DFT results

HSE06 gives Sc2Au4ZnGa (space group R-3m) (remark: doubtful: it includes the strain energy of another functional's geometry) a formation energy from the elements of -0.65 eV per atom.
HSE06+D3(BJ) predicts that BiTeO₃I (space group No. 14) (remark: doubtful: it includes the strain energy of another functional's geometry) has a formation energy from the elements of -1.11 eV per atom.
r2SCAN predicts that TiNb₂Ge (space group No. 63) has a formation energy from the elements of -0.30 eV per atom.
SevenNet-l3i5 (machine-learned potential) predicts that YRu2CP (space group Cmcm) has a formation energy from the elements of -0.71 eV per atom.
RPA@r²SCAN predicts that Y₂SiS (space group No. 141) has a formation energy from the elements of -1.62 eV per atom.
r²SCAN+D3(BJ) predicts that CuHg₂GaS₄ (space group No. 82) has a formation energy from the elements of -0.52 eV per atom.
PBEsol gives Ta2AlC (space group R3m) a formation energy from the elements of -0.57 eV per atom.
PBEsol gives Y₆FeSn₂ (space group No. 189) a formation energy from the elements of -0.45 eV per atom.
AM05 gives NiPtO₃ (space group No. 148) (remark: not the ground state; doubtful: it includes the strain energy of another functional's geometry) a formation energy from the elements of -0.56 eV per atom.
revTPSS predicts that WMoP₂Sb₂ (space group No. 8) (remark: doubtful: it includes the strain energy of another functional's geometry) has a formation energy from the elements of -0.20 eV per atom.
HSE06+D3(BJ) predicts that a sheet of Zr2TaSnSe8 (space group Pm) (1 layer) (remark: doubtful: it includes the strain energy of another functional's geometry) has a formation energy from the elements of -0.90 eV per atom.
r²SCAN+rVV10 predicts that La2YNi (space group P4mm) has a formation energy from the elements of -0.10 eV per atom.
WC gives MgTl₂ZnF₆ (space group No. 123) (remark: doubtful: it includes the strain energy of another functional's geometry) a formation energy from the elements of -2.41 eV per atom.
rev-vdW-DF2 gives WReS₂Se₂ (space group No. 8) a formation energy from the elements of -0.51 eV per atom.
r2SCAN predicts that La₂InGa (space group No. 225) has a formation energy from the elements of -0.61 eV per atom.
PBEsol gives InAlSe₂ (space group No. 31) a formation energy from the elements of -0.54 eV per atom.